{"compound": "zinc-blende GaAs", "space_group": "F-43m, no. 216", "system": "Ga–H complex (Ga_{As}–H_{i}), in its lowest form at each charge", "method": "DD-r²SCAN", "V_rel (q = 0) [Å³]": 11.4, "min. slope of formation energy vs. (001) biaxial tensile strain across orientational variants of the defect, charge 0 [meV/%]": -66, "maximum dE_f/dε over defect orientations for biaxial tensile strain in the (001) plane, charge state 0 [meV/%]": -58, "lowest slope of formation energy vs. tensile strain among defect orientations, uniaxial stress along [110], charge 0 [meV/%]": -55, "strain derivative of the defect formation energy for uniaxial stress along [110] (tensile strain positive), charge state 0, maximum over defect orientations [meV/%]": -5}
{"compound": "HfZrO4", "space_group": "Pc, no. 7", "system": "Al–F complex (Al_{Zr}–F_{O}), an ordered alloy, in its lowest form at each charge", "method": "r2SCAN", "remark": "not checked against measurements", "V_rel (q = 0) [Å³]": -2.2, "rate of change of formation energy with (001) in-plane biaxial tensile strain at charge 0 [meV/%]": 39, "strain derivative of the defect formation energy under uniaxial tension along [100], charge state 0 [meV/%]": -26}
{"compound": "4H-SiC", "space_group": "P63mc", "system": "Ga on Si's site next to Mg on Si's site, in its lowest form at each charge", "method": "HSE06", "remark": "not checked against measurements", "V_rel (q = 0) [Å³]": 11.9, "rate of change of formation energy with (001) in-plane biaxial tensile strain at charge 0 [meV/%]": -350, "lowest slope of formation energy vs. tensile strain among defect orientations, uniaxial stress along [100], charge 0 [meV/%]": -140, "strain derivative of the defect formation energy for uniaxial stress along [100] (tensile strain positive), charge state 0, maximum over defect orientations [meV/%]": -135}
{"compound": "cubic Mo3Si", "space_group": "Pm-3n, no. 223", "system": "interstitial C, most stable site, C next to 1 Si and 1 Mo", "method": "r2SCAN", "remark": "rough, from a coarse k-mesh", "relaxation volume ΔV_rel [Å³]": 9.4}
{"compound": "WSi2", "space_group": "I4/mmm", "system": "H trapped at a vacancy of W, H next to 1 Si", "method": "r2SCAN", "remark": "rough, from a coarse k-mesh", "relaxation volume ΔV_rel [Å³]": 0.3}
{"compound": "cubic Y2O3", "space_group": "Ia-3", "system": "Fe on Y's site next to a vacancy of Y, in the lowest form on its migration path", "method": "PBEsol", "remark": "a rival form or path lies close; not checked against measurements", "relaxation volume in charge state -3 with the Fermi level at the valence band maximum [Å³]": 4.5, "relaxation volume at charge -3, Fermi level at the bottom of the conduction band [Å³]": -7.8}
{"compound": "monoclinic ZrO2", "space_group": "P21/c, no. 14", "system": "Nb–Sc complex (Nb_{Zr}–Sc_{Zr}), in its lowest form at each charge", "method": "DD-r²SCAN", "remark": "the pair may not be bound; not checked against measurements", "relaxation volume in charge state -2 with the Fermi level at the valence band maximum [Å³]": 3.7, "relaxation volume at charge -2, Fermi level at the bottom of the conduction band [Å³]": 3.1}
{"compound": "β-Ga2O3", "space_group": "C2/m, no. 12", "system": "Sn–Zn complex (Sn_{Ga}–Zn_{Ga}), in its lowest form at each charge", "method": "HSE06", "remark": "not checked against measurements", "relaxation volume in charge state +1 with the Fermi level at the valence band maximum [Å³]": 9.8, "relaxation volume at charge +1, Fermi level at the bottom of the conduction band [Å³]": 17.2}
{"compound": "diamond cubic Si", "system": "Au–Se complex (Au_{Si}–Se_{Si}), in its lowest form at each charge", "method": "DD-r²SCAN", "V_rel (q = 0) [Å³]": 8.3, "min. slope of formation energy vs. (001) biaxial tensile strain across orientational variants of the defect, charge 0 [meV/%]": -110, "maximum dE_f/dε over defect orientations for biaxial tensile strain in the (001) plane, charge state 0 [meV/%]": -43, "lowest slope of formation energy vs. tensile strain among defect orientations, uniaxial stress along [110], charge 0 [meV/%]": -74, "strain derivative of the defect formation energy for uniaxial stress along [110] (tensile strain positive), charge state 0, maximum over defect orientations [meV/%]": 8}
{"compound": "monoclinic HfO2", "space_group": "P21/c", "system": "Mg on Hf's site next to Sc on Hf's site, in its lowest form at each charge", "method": "DD-r²SCAN", "remark": "not checked against measurements", "relaxation volume in charge state -1 with the Fermi level at the valence band maximum [Å³]": 1.1, "relaxation volume at charge -1, Fermi level at the bottom of the conduction band [Å³]": -0.1, "∂E^f/∂ε_biax, (001) plane, tensile ε > 0, q = -1, EF = VBM [meV/%]": -6, "rate of change of formation energy with axial tensile strain, stress applied along [100] only, charge -1, electron chemical potential at the valence band maximum [meV/%]": -80}
{"compound": "zinc-blende ZnSe", "space_group": "F-43m, no. 216", "system": "N–vacancy complex (N_{Se}–V_{Se}), in its lowest form at each charge", "method": "DD-r²SCAN", "remark": "not checked against measurements", "relaxation volume in charge state -1 with the Fermi level at the valence band maximum [Å³]": -52.6, "relaxation volume at charge -1, Fermi level at the bottom of the conduction band [Å³]": -63.8, "lower bound over defect orientations of the formation energy change per unit tensile biaxial strain in the (001) plane, charge -1, Fermi level at VBM [meV/%]": 150, "maximum dE_f/dε over defect orientations for biaxial tensile strain in the (001) plane, q = -1, EF at the VBM [meV/%]": 196, "dE_f/dε for uniaxial stress ∥ [110] (ε > 0 in tension, q = -1, EF = E_VBM, min. over orientations) [meV/%]": 38, "max ∂E_form/∂ε for [110] uniaxial stress, tension positive, maximum taken over orientations, charge state q = -1, εF = VBM [meV/%]": 127}
{"compound": "hexagonal TiB2", "space_group": "P6/mmm, no. 191", "system": "C diffusing interstitially, at the highest saddle for diffusion within the (001) plane, C next to 2 B and 3 Ti", "method": "r2SCAN", "remark": "rough, from a coarse k-mesh", "relaxation volume ΔV_rel [Å³]": 9.4}
{"compound": "rhombohedral LaAlO3", "system": "F–vacancy complex (F_{O}–V_{La}), in its lowest form at each charge", "method": "DD-r²SCAN", "remark": "rough, as the host's stress is far from linear; not checked against measurements", "V_rel (q = 0) [Å³]": 0.5}
{"compound": "sinoite (Si2N2O)", "system": "Al–F complex (Al_{Si}–F_{O}), in its lowest form at each charge", "method": "DD-r²SCAN", "remark": "not checked against measurements", "V_rel (q = 0) [Å³]": 6.5, "rate of change of formation energy with (001) in-plane biaxial tensile strain at charge 0 [meV/%]": -76, "strain derivative of the defect formation energy under uniaxial tension along [100], charge state 0 [meV/%]": 1}
{"compound": "bixbyite In2O3", "space_group": "Ia-3, no. 206", "system": "Zn–Zr complex (Zn_{In}–Zr_{In}), in its lowest form at each charge", "method": "HSE06", "remark": "the pair may not be bound; not checked against measurements", "relaxation volume in charge state +2 with the Fermi level at the valence band maximum [Å³]": -1.0, "relaxation volume at charge +2, Fermi level at the bottom of the conduction band [Å³]": 10.9}
{"compound": "zinc-blende GaP", "space_group": "F-43m, no. 216", "system": "Cd–Cd complex (Cd_{Ga}–Cd_{Ga}), in its lowest form at each charge", "method": "HSE06", "remark": "not checked against measurements", "relaxation volume in charge state -1 with the Fermi level at the valence band maximum [Å³]": 17.7, "relaxation volume at charge -1, Fermi level at the bottom of the conduction band [Å³]": 20.9, "lower bound over defect orientations of the formation energy change per unit tensile biaxial strain in the (001) plane, charge -1, Fermi level at VBM [meV/%]": -134, "maximum dE_f/dε over defect orientations for biaxial tensile strain in the (001) plane, q = -1, EF at the VBM [meV/%]": -64, "dE_f/dε for uniaxial stress ∥ [110] (ε > 0 in tension, q = -1, EF = E_VBM, min. over orientations) [meV/%]": -75, "max ∂E_form/∂ε for [110] uniaxial stress, tension positive, maximum taken over orientations, charge state q = -1, εF = VBM [meV/%]": 13}
{"compound": "rutile GeO2", "space_group": "P42/mnm, no. 136", "system": "Os on the Ge site, in its lowest form at each charge", "method": "HSE06", "remark": "the spin is unsure; not checked against measurements", "relaxation volume in charge state +1 with the Fermi level at the valence band maximum [Å³]": 5.2, "relaxation volume at charge +1, Fermi level at the bottom of the conduction band [Å³]": 13.7}
{"compound": "orthorhombic TiSi2", "space_group": "Cmcm, no. 63", "system": "N–vacancy complex (N_{i}–V_{Si}), vacancy on the 4c Si site whose nearest neighbor is Si at 2.38 Å", "method": "r2SCAN", "relaxation volume in a 216-site supercell [Å³]": 4.3, "distance from the point-defect atom to the closest silicon atom [Å]": 1.82, "separation between the N defect and the vacancy center [Å]": 1.94, "Q_Bader(N), defect atom [e]": -2.05}
{"compound": "diamond-cubic Ge", "system": "C–Sn complex (C_{Ge}–Sn_{Ge}), in its lowest form at each charge", "method": "r2SCAN", "V_rel (q = 0) [Å³]": -16.1, "rate of change of formation energy with (001) in-plane biaxial tensile strain at charge 0 [meV/%]": 94, "lowest slope of formation energy vs. tensile strain among defect orientations, uniaxial stress along [110], charge 0 [meV/%]": 42, "strain derivative of the defect formation energy for uniaxial stress along [110] (tensile strain positive), charge state 0, maximum over defect orientations [meV/%]": 50}
{"compound": "w-AlN", "system": "Y–vacancy complex (Y_{Al}–V_{N}), in its lowest form at each charge", "method": "HSE06", "remark": "the spin is unsure; not checked against measurements", "relaxation volume in charge state -1 with the Fermi level at the valence band maximum [Å³]": 11.4, "relaxation volume at charge -1, Fermi level at the bottom of the conduction band [Å³]": 4.4, "∂E^f/∂ε_biax, (001) plane, tensile ε > 0, q = -1, EF = VBM [meV/%]": -358, "dE_f/dε for uniaxial stress ∥ [100] (ε > 0 in tension, q = -1, EF = E_VBM, min. over orientations) [meV/%]": -153, "max ∂E_form/∂ε for [100] uniaxial stress, tension positive, maximum taken over orientations, charge state q = -1, εF = VBM [meV/%]": -114}
{"compound": "zinc-blende InP", "system": "Mg–P complex (Mg_{In}–P_{In}), in its lowest form at each charge", "method": "DD-r²SCAN", "V_rel (q = 0) [Å³]": -13.6, "min. slope of formation energy vs. (001) biaxial tensile strain across orientational variants of the defect, charge 0 [meV/%]": 46, "maximum dE_f/dε over defect orientations for biaxial tensile strain in the (001) plane, charge state 0 [meV/%]": 63, "lowest slope of formation energy vs. tensile strain among defect orientations, uniaxial stress along [110], charge 0 [meV/%]": -5, "strain derivative of the defect formation energy for uniaxial stress along [110] (tensile strain positive), charge state 0, maximum over defect orientations [meV/%]": 60}
{"compound": "cubic C", "space_group": "Fd-3m, no. 227", "system": "interstitial As, in the lowest form on its migration path", "method": "DD-r²SCAN", "remark": "a rival form or path lies close; the same calculation in r2SCAN missed its lab check", "relaxation volume in charge state -1 with the Fermi level at the valence band maximum [Å³]": 22.3, "relaxation volume at charge -1, Fermi level at the bottom of the conduction band [Å³]": 21.4}
{"compound": "A-La2O3", "system": "F–vacancy complex (F_{O}–V_{O}), in its lowest form at each charge", "method": "HSE06", "remark": "the spin is unsure; not checked against measurements", "relaxation volume in charge state -3 with the Fermi level at the valence band maximum [Å³]": 14.9, "relaxation volume at charge -3, Fermi level at the bottom of the conduction band [Å³]": 12.4}
{"compound": "cassiterite (SnO2)", "system": "Sb–vacancy complex (Sb_{Sn}–V_{O}), in its lowest form at each charge", "method": "HSE06", "remark": "not checked against measurements", "relaxation volume in charge state +1 with the Fermi level at the valence band maximum [Å³]": 1.2, "relaxation volume at charge +1, Fermi level at the bottom of the conduction band [Å³]": 10.0, "∂E^f/∂ε_biax, (001) plane, tensile ε > 0, q = +1, EF = VBM [meV/%]": -45, "rate of change of formation energy with axial tensile strain, stress applied along [100] only, charge +1, electron chemical potential at the valence band maximum [meV/%]": -9}